- KZrSe2F (P21/m), S substituting for Se (5-fold site), 1 in 16: DFT-PBEsol substitution energy E_sub -0.37 eV
- monoclinic Zn2CdRb2O4 (C2/m), neutral H at an interstitial site (H_i), 36-atom simulation cell, with respect to the elemental phases: DFT-HSE06 (remark: doubtful: it includes the strain energy of another functional's geometry) defect formation enthalpy ΔHf 0.99 eV
- rhombohedral PdTe (R-3m): vdW-DF-cx density of electronic states g(E) within roughly 0.4 eV on either side of the Fermi level 0.517 states/eV per atom
- trigonal Ni2CoTi2Si4 (P3m1), neutral Ni vacancy defect (Vac_Ni) (next to 5 Si and 3 Ti), supercell of 36 atoms: DFT (LDA) density of electronic states g(E) within roughly 0.4 eV on either side of the Fermi level 0.394 states/eV per atom